Simulation summary

GaP (space group F-43m), antiphase boundary on (110), after sliding sideways from the ideal structure, with 2×10²⁰ free holes per cm³ by LDA on r2SCAN geometries (remark: not checked against measurements) → planar fault energy 472 mJ/m²
InP (space group F-43m, cubic), CTB on (111), a rotation twin, under 3% tensile strain along the plane's normal, counting the work against that constant stress by PBEsol on r2SCAN geometries (remark: not checked against measurements) → planar fault energy 7.3 mJ/m²
SiC (space group P63mc), I3 (T2) stacking fault on (0001) by PBEsol on r2SCAN geometries (remark: not checked against measurements) → planar fault energy -50.0 mJ/m²
BN (space group F-43m, cubic), CTB on (111), a rotation twin, under 2% compressive biaxial strain in the plane by r2SCAN meta-GGA (remark: not checked against measurements) → planar fault energy 64.9 mJ/m²
AlN (space group P63mc), I2 stacking fault on (0001), under 3% compressive strain along the plane's normal, counting the work against that constant stress by HSE06 on r2SCAN geometries (remark: not checked against measurements) → planar fault energy 344 mJ/m²